When the N(i)⁰ defect in NbRhCo4 (F-43m) (cell size N_atoms = 24) is calculated with HSE06, the average DOS within approximately ±0.4 eV of the Fermi level is 0.313 states/eV per atom, the electron spin polarization in an energy window around E_F is -20.77 %, the total magnetic moment per cell is 30.55 μB and the maximum spin magnetic moment on a single atom is 2.167 μB.
We ran BEEF-vdW on YIr3AlB (P63/mmc) and found that its average DOS within approximately ±0.4 eV of the Fermi level is 0.477 states/eV per atom, its isotropic shear modulus μ (Hill approximation) is 94.11 GPa, its E_Hill is 243.0 GPa, its Hill-averaged Poisson ratio is 0.291, its aggregate compressional wave velocity V_P is 5.063 km s⁻¹ and its transverse sound velocity v_t of the polycrystalline aggregate is 2.748 km s⁻¹.